Simulation summary

According to DFT (r2SCAN), the iron interstitial in hexagonal gallium nitride has a Bader charge of the Fe atom in charge state +3 of 1.30 e, a Bader charge of the Fe atom in charge state +2 of 0.99 e, a Bader charge of the Fe atom in charge state +1 of 0.68 e and a Bader charge of the Fe atom in charge state 0 of 0.29 e. At the DFT (r2SCAN) level, substitutional iron on the silicon site in disilicon dinitride oxide [Cmc21, no. 36] shows a Bader charge of the Fe atom in charge state 0 of 1.69 e, a Bader charge of the Fe atom in charge state -1 of 1.67 e and a Bader charge of the Fe atom in charge state -2 of 1.30 e.